With HSE06-D3(BJ) on r²SCAN+rVV10 geometries, we obtain for a bilayer of α-In2Se3 (fourfold side down) on α-In2Se3 (fourfold side up) midway between AcBbA BcCaB and AcBbA CaAbC stacking (strain: -1% biaxial, stacking order: bottom → top, anions: uppercase) (remark: not checked against measurements; a layer's own planes slip at some shifts, so it may keep its form only by symmetry; sensitive to the layer spacing, which this method didn't relax) a stacking energy relative to AcBbA BcCaB of 28.00 meV per unit cell.